Simulation summary

* clean RuAl(110), P atom (bonded to 3 H, and to Ru of the surface) of intact adsorbed PH3, coverage 1.00 per nm²: r2SCAN ΔSCF on r2SCAN+rVV10 geometries (remark: not checked against measurements; at best metastable, as a reacted form is lower) P 2p3/2 CLS relative to P coordinated to 3 H in an isolated PH3 molecule, with the pre-adsorption surface work function added -1.71 eV, phosphorus 2p3/2 chemical shift (initial-state part, relative to phosphorus bonded to 3 H in PH3 vapour, after adding the work function of the surface without adsorbates) 1.45 eV, relaxation contribution to the P 2p3/2 chemical shift relative to P bonded to 3 H in the free PH3 molecule, after addition of the adsorbate-free substrate's work function -3.16 eV
* hydroxyl-covered monoclinic HfO2(-111) with OH densities of 2.3 nm⁻² (terminal) and 2.3 nm⁻² (bridging), P atom (in C4H10O3P; bonded to 3 O and C) of reacted BuPO3H2 (split into C4H10O3P (on Hf) and H (on O)), coverage 0.76 per nm²: PBEsol ΔSCF on r2SCAN+rVV10 geometries (remark: not checked against measurements; other products may be lower) core-level P 2p3/2 binding-energy shift (relative to P bonded to 3 O and C in gaseous BuPO3H2) -0.95 eV